Calculated properties

Compound & Theory & Remark & Result & experiment \\
\hline
cubic BAs (111)B with a hexagonal InGaO$_{3}$ (0001) overlayer & r²SCAN+rVV10 & - & work of separation 2.54 J/m²; shortest distance across 1.34 Å; interface dipole -1.30 eV & - \\
SrHfO$_{3}$/BiInO$_{3}$, pseudomorphic on BiInO$_{3}$(001) & a dielectric-dependent hybrid + SOC & this method failed a lab check: barrier for electrons & electron barrier from the first layer into the second -1.879 eV & - \\
HfS$_{3}$/MoSi$_{2}$N$_{4}$ bilayer & HSE06 with r²SCAN's spin-orbit shift & - & calculated lower sheet's gap 2.396 eV; calculated upper sheet's gap 1.937 eV & - \\
Fe$_{3}$Cu deposited on amorphous SiO$_{2}$ & r²SCAN with HSE06 band edges & a learned potential made the glass; doubtful & hole barrier 5.152 eV & - \\
C (001) (diamond type)/Fe (110) interface & r²SCAN+rVV10 & this method failed its lab check & work of separation 4.11 J/m²; work of adhesion (at most twice the metal's surface energy) 4.11 J/m²; contact angle 63 degrees & Fe on C (graphite): work of adhesion 3.62 J/m² (1823 K, liquid metal, carbon-free melt, non-equilibrium contact) \\
ZrO$_{2}$ (210) (polar orthorhombic hafnia type)/Cr (110) interface & r²SCAN+rVV10 with HSE06 band edges & - & electron barrier 1.64 eV & - \\
Y$_{3}$Au$_{2}$ contact on c-BN (110) & r²SCAN with HSE06 band edges & this method failed its lab check & electron barrier 2.64 eV; hole barrier 3.14 eV & - \\
a-SiO$_{2}$/largely crystalline HfO$_{2}$ with a dipole layer of mixed oxide, 75% Ac plus 25% Sr & r2SCAN meta-GGA & a learned potential made the glass & threshold shift -0.721 V; added thickness 3.143 Å; energy per cation from its crystalline oxide -0.773 eV & - \\
trigonal Ho$_{2}$O$_{2}$Se (0001)/trigonal ZrS$_{2}$ (0001) heterostructure & r²SCAN+rVV10 with HSE06 band edges & 4f levels left out & valence offset (film less substrate) 1.12 eV; conduction offset (film less substrate) 2.41 eV & - \\
CdI$_{2}$/Cu$_{2}$WS$_{4}$ bilayer & r²SCAN+rVV10 & - & binding energy 10.27 meV/Å²; spacing 3.508 Å; interface dipole -0.052 eV & - \\
YH2 on SiGe(110) & r²SCAN with HSE06 band edges & this method failed its lab check & electron barrier 0.55 eV; hole barrier 0.49 eV & - \\
hexagonal Ru (0001) with a cubic HfO$_{2}$ (111) (distorted by relaxation) overlayer & r²SCAN+rVV10 & it rests on a soft mode; an idealized interface; this method failed its lab check & inverse interface capacitance with relaxed ions -0.2 m²/F; added equivalent oxide thickness with relaxed ions -0.1 Å & - \\
6H SiC (0001)A/cubic BP (111)B heterostructure & r²SCAN+rVV10 with HSE06 band edges & - & valence offset (film less substrate) -1.11 eV; conduction offset (film less substrate) -0.14 eV & - \\
monoclinic HfS$_{3}$ (001) with a cubic Fe (110) overlayer & r²SCAN+rVV10 & - & shortest distance across 2.27 Å; interface dipole 0.02 eV & - \\
Sb (0001)/single-layer WSSe (Se side down) & r²SCAN+rVV10 with HSE06 band edges & this method failed a lab check: a barrier's change between two contacts, against spectra & electron barrier 0.791 eV; hole barrier 1.139 eV & - \\
ScP contact on c-BN (110) & r²SCAN with HSE06 band edges & this method failed its lab check & electron barrier 3.27 eV; hole barrier 2.51 eV & - \\
film of fcc Pd (111) on β-TeO$_{3}$ (0001) & r²SCAN+rVV10 with HSE06 band edges & this method failed a lab check: a barrier's change between two metals on one substrate & electron barrier -0.06 eV; hole barrier 3.21 eV & - \\
Ir on CdZnTe2(110) & r²SCAN with HSE06 band edges & this method failed a lab check: a barrier's change between two contacts on one III–V crystal; this method failed a lab check: a barrier's change between two nitrides or other such compounds on Si or Ge & electron barrier 0.63 eV; hole barrier 0.84 eV & - \\
Mg (0001)/single-layer BiOI & r²SCAN+rVV10 with HSE06 band edges & this method failed a lab check: a barrier's change between two contacts, against spectra & hole barrier 2.606 eV & - \\
La-terminated X1 oxyorthosilicate-structured La$_{2}$SiO$_{5}$ (010)/Ru (0001) interface & r²SCAN+rVV10 with HSE06 band edges & - & electron barrier 2.40 eV & - \\
NbS$_{2}$/single-layer PtS$_{2}$ & r²SCAN+rVV10 & - & unrelaxed work of separation 0.280 J/m²; spacing 3.231 Å; work function of the contact 6.307 eV; change of vacuum level on adding the sheet -0.240 eV & - \\
α-MoB-structured MoB (112)/Cu (001) interface & r²SCAN+rVV10 & - & work of separation 3.70 J/m²; work of adhesion (at most twice the metal's surface energy) 3.70 J/m²; contact angle 34 degrees; spacing 1.59 Å & - \\
bcc Mo (100) with a tetragonal LaOBr (001) overlayer & r²SCAN+rVV10 & an idealized interface; this method failed its lab check & inverse interface capacitance with relaxed ions -1.3 m²/F; added equivalent oxide thickness with relaxed ions -0.4 Å & - \\
tetragonal InGaSb$_{2}$ (100) [zincblende (110)] with a cubic SrCl$_{2}$ (111) overlayer & r²SCAN+rVV10 & - & work of separation 0.40 J/m²; shortest distance across 2.38 Å; interface dipole -0.36 eV & - \\
Im-3m Ta(110) on F-43m YNiSb(110) & r²SCAN+rVV10 & this method failed a lab check: work of separation & work of separation 3.38 J/m² & - \\
spinel MgSc$_{2}$S$_{4}$ (100) with a cubic FeNi$_{3}$ (100) overlayer & r²SCAN+rVV10 & this method failed a lab check: work of separation & work of separation 1.90 J/m² & - \\
Cd0.375Mg0.625S0.1875Te0.8125/CdTe on CdTe(001) & HSE06 + SOC & - & electron barrier from the first layer into the second -0.339 eV; hole barrier from the first layer into the second -0.374 eV; calculated first layer's gap 1.979 eV; calculated second layer's gap 1.266 eV & - \\
β-NaFeO2-structured LiGaO$_{2}$ (010)/Ni (111) interface & r²SCAN+rVV10 & this method failed a lab check: a work of adhesion's change between two substrates & work of separation 1.60 J/m²; work of adhesion (at most twice the metal's surface energy) 1.60 J/m²; contact angle 111 degrees & - \\
Rh(111) on BaO(110) (rock salt structure) & r²SCAN+rVV10 & - & spacing 2.22 Å & - \\
TiNi$_{2}$Ga contact on AlGaN$_{2}$ (0001) & r²SCAN with HSE06 band edges & this method failed its lab check & electron barrier 1.66 eV; hole barrier 2.52 eV & - \\
I4/mcm W5Si3(100) on Pca21 HfO2(100) & r²SCAN+rVV10 & - & shortest distance across 1.99 Å; interface dipole -0.03 eV & - \\
tetragonal AlInAs$_{2}$ (112) [zincblende (110)]/rhombohedral MoS$_{2}$ (0001) heterostructure & r²SCAN+rVV10 with HSE06 band edges & - & valence offset (film less substrate) 0.29 eV; conduction offset (film less substrate) 0.28 eV & - \\